First-principles data

Calculations on Hf5ZnSb3 in P63/mcm (r2SCAN structure) with HSE06 + Boltzmann transport with a constant mean free path (remark: the same calculation in r2SCAN missed its lab check) yield an initial slope dρ_H/dB of the ordinary Hall resistivity for B ∥ a at 295 K (negative if electron-like) of 6.17 ×10⁻¹⁰ m³/C, a low-field ordinary RH (295 K, H ∥ c) of -14.5 ×10⁻¹⁰ m³/C and a direction-averaged ordinary low-field Hall coefficient RH at 295 K (negative for electrons) of -0.731 ×10⁻¹⁰ m³/C.
Calculations on YPd2Ge in Pnma (r2SCAN structure, axes c < b < a) with LAK + Boltzmann transport with a constant mean free path (remark: the same calculation in r2SCAN missed its lab check; so anisotropic that a polycrystal's value can lie far from the mean) yield an initial slope dρ_H/dB of the ordinary Hall resistivity for B ∥ a at 295 K (negative if electron-like) of -1.83 ×10⁻¹⁰ m³/C, an ordinary low-field Hall coefficient RH for B ∥ b at 295 K (negative for electrons) of 5.15 ×10⁻¹⁰ m³/C, a low-field ordinary RH (295 K, H ∥ c) of -10.6 ×10⁻¹⁰ m³/C and a direction-averaged ordinary low-field Hall coefficient RH at 295 K (negative for electrons) of -2.42 ×10⁻¹⁰ m³/C.
With HSE06 + Boltzmann transport with a constant relaxation time, we obtain for Ti2InN in P63/mmc (r2SCAN structure) (remark: the same calculation in r2SCAN missed its lab check on Hall coefficients for a constant mean free path) an initial slope dρ_H/dB of the ordinary Hall resistivity for B ∥ a at 295 K (negative if electron-like) of -8.32 ×10⁻¹⁰ m³/C, a low-field ordinary RH (295 K, H ∥ c) of -7.35 ×10⁻¹⁰ m³/C and a direction-averaged ordinary low-field Hall coefficient RH at 295 K (negative for electrons) of -8.00 ×10⁻¹⁰ m³/C.
With PBEsol + Boltzmann transport with a constant relaxation time, we obtain for ZrPt in Cmcm (r2SCAN structure, axes a < c < b) (remark: the same calculation in r2SCAN missed its lab check on Hall coefficients for a constant mean free path; the lattice has imaginary phonons at 295 K in one or more functionals) an initial slope dρ_H/dB of the ordinary Hall resistivity for B ∥ a at 295 K (negative if electron-like) of -3.81 ×10⁻¹⁰ m³/C, an ordinary low-field Hall coefficient RH for B ∥ b at 295 K (negative for electrons) of -3.42 ×10⁻¹⁰ m³/C, a low-field ordinary RH (295 K, H ∥ c) of -1.86 ×10⁻¹⁰ m³/C and a direction-averaged ordinary low-field Hall coefficient RH at 295 K (negative for electrons) of -3.03 ×10⁻¹⁰ m³/C.
Calculations on L12 scandium trialuminide in Pm-3m with PBEsol + Boltzmann transport with electron-phonon scattering (remark: the same calculation in r2SCAN missed its lab check on Hall coefficients for a constant mean free path) yield an ordinary RH at 295 K (low-field limit, negative if electron-like) of -2.01 ×10⁻¹⁰ m³/C and a phonon-limited Hall mobility μH at 295 K of 32 cm2/V·s.
Calculations on MoPt2Si3 in Pmc2_1 (r2SCAN structure, axes a < c < b) with r2SCAN + spin-orbit coupling + Boltzmann transport with a constant mean free path (remark: the same calculation in r2SCAN missed its lab check; so anisotropic that a polycrystal's value can lie far from the mean) yield an initial slope dρ_H/dB of the ordinary Hall resistivity for B ∥ a at 295 K (negative if electron-like) of -4.18 ×10⁻¹⁰ m³/C, an ordinary low-field Hall coefficient RH for B ∥ b at 295 K (negative for electrons) of 0.633 ×10⁻¹⁰ m³/C, a low-field ordinary RH (295 K, H ∥ c) of 1.15 ×10⁻¹⁰ m³/C and a direction-averaged ordinary low-field Hall coefficient RH at 295 K (negative for electrons) of -0.800 ×10⁻¹⁰ m³/C.
Calculations on Cu2Ge2Y in I4/mmm (r2SCAN structure) with r2SCAN + Boltzmann transport with a constant mean free path (remark: this method missed its lab check) yield an initial slope dρ_H/dB of the ordinary Hall resistivity for B ∥ a at 295 K (negative if electron-like) of 4.39 ×10⁻¹⁰ m³/C, a low-field ordinary RH (295 K, H ∥ c) of 1.60 ×10⁻¹⁰ m³/C and a direction-averaged ordinary low-field Hall coefficient RH at 295 K (negative for electrons) of 3.46 ×10⁻¹⁰ m³/C.
With r2SCAN + spin-orbit coupling + Boltzmann transport with a constant relaxation time, we obtain for Bi2Ge3Te6 in R3m (r2SCAN structure) (remark: the same calculation in r2SCAN missed its lab check on Hall coefficients for a constant mean free path; without dispersion, so weakly bound layers or chains may lie too far apart; its Fermi surface is small, so slight doping could change this greatly; it has a gap, or nearly one, in some functional, so may be no metal; a component's sign depends on the scattering that is assumed) an initial slope dρ_H/dB of the ordinary Hall resistivity for B ∥ a at 295 K (negative if electron-like) of -234 ×10⁻¹⁰ m³/C, a low-field ordinary RH (295 K, H ∥ c) of 705 ×10⁻¹⁰ m³/C and a direction-averaged ordinary low-field Hall coefficient RH at 295 K (negative for electrons) of 78.8 ×10⁻¹⁰ m³/C.